Simulation summary

C1 N1 Ti1 Zr1 in R3m; r2SCAN; DOS near E_F (about ±0.2 eV): 0.295 states/eV per atom; Fermi velocity averaged over the Fermi surface: 6.756 10⁵ m/s
C1 Si3 Sn4 in Amm2, -0.5% biaxial strain in the (001) plane; r2SCAN; DOS near E_F (about ±0.2 eV): 0.078 states/eV per atom; strain energy per atom: 0.468 meV atom⁻¹; mean in-plane normal stress in the tension-positive convention: -0.577 GPa
In1 Nb1 S3 in P2₁/m, +1% biaxial strain in the (100) plane; r2SCAN+rVV10; DOS near E_F (about ±0.2 eV): 0.203 states/eV per atom
Al1 B1 In2 N4 in P6̄m2; PBEsol; DOS near E_F (about ±0.2 eV): 0.054 states/eV per atom
Pd6Cu2B in Fm-3m, +3% biaxial strain in the (001) plane; r2SCAN+rVV10; DOS near E_F (about ±0.2 eV): 0.466 states/eV per atom
Ca2 Co1 Ru1 Sn4 in Amm2, +1.5% biaxial strain in the (001) plane, other dimensions held; HISS+SOC (remark: doubtful: the cells may be in different spin or electronic states, so their differences needn't come from the stated change); DOS near E_F (about ±0.2 eV): 0.439 states/eV per atom
Al1 V3 in Pm3̄n; HISS; DOS near E_F (about ±0.2 eV): 1.120 states/eV per atom
C1 Fe2 La1 Si2 Y1 in Cm, +1.2% uniaxial strain along [010]; HSE03; DOS near E_F (about ±0.2 eV): 0.314 states/eV per atom; strain energy per atom: 1.611 meV atom⁻¹; longitudinal stress in uniaxial tension (+) or compression (−): 2.622 GPa